Calculated properties

formula; space group; case; method; remark; result
Ti2Ge; I4/mcm; (101) surface, 15.6 Å film; SCAN+rVV10; -; theoretical band gap Eg 0.00 eV
Mn2CoNi; I-4m2, No. 119; (100) surface, 5.2 Å slab; PBEsol; doubtful; "density of states within about 0.2 eV of the Fermi energy 0.973 states/eV per atom; spin polarization ratio near the Fermi energy 8.70 %; maximum local spin moment 3.316 μB"
ZrAu2Al; Fm-3m, No. 225; (110) surface, 9.3 Å slab; optPBE-vdW; doubtful: it includes the strain energy of another functional's geometry; surface energy σ 1.29 J m-2
Zr4FeCu3; P4/mmm, No. 123; -; PBEsol+DMFT; -; theoretical band gap Eg 0.00 eV
perovskite SrGeO3; -; Sr-site Ta, 1 of 8 replaced; r2SCAN; -; lattice volume change on a per-atom basis 11.34 %
Hf3Te2Se4; Pm, No. 6; -; r²SCAN+D3(BJ); -; average volume per atom 27.4 Å³ per atom
Hf2CuIn; I4/mmm; (100) surface, 11.0 Å film; PBEsol; -; theoretical band gap Eg 0.00 eV
Li3Tl12S2F13; P1, No. 1; distant dopant pair; HSE06; doubtful: it includes the strain energy of another functional's geometry; pair interaction energy (negative = attractive) -3.941 eV
In3P2As; C2, No. 5; (100) surface, 6.3 Å slab; HSEsol; -; ionisation energy 5.56 eV
ScPt3Al2; P63/mmc, No. 194; (10-10) surface, 7.4 Å slab; HSE12s; -; density of states within about 0.2 eV of the Fermi energy 0.586 states/eV per atom
CuBS2; P21, No. 4; -; WC; doubtful: it includes the strain energy of another functional's geometry; formation enthalpy -0.32 eV per atom
Sr6GeN2; C2/m, No. 12; (010) surface, 10.5 Å slab; HSE06; -; electron work function 2.53 eV
Sr2CdPAs; Cmc21; (110) surface, 12.6 Å film; HISS+SOC; -; theoretical band gap Eg 1.30 eV
Au8CuGe2; C2/m; (010) surface, 16.0 Å film; HSE06; -; density of states within about 0.2 eV of the Fermi energy 0.247 states/eV per atom
In7Sn2; P-31m, No. 162; neutral In-site vacancy (next to 6 In and 6 Sn), 27-atom supercell; r2SCAN; -; density of states within about 0.4 eV of the Fermi energy 0.464 states/eV per atom
Y2AuP2O; C2/m, No. 12; O-site S, 1 of 6 replaced; r2SCAN; -; "lattice parameter a 14.97 Å; unit cell dimension b 4.175 Å; lattice parameter c 9.691 Å; average distance from the dopant site to its 4 nearest neighbors 2.595 Å; lattice volume change on a per-atom basis 2.134 %"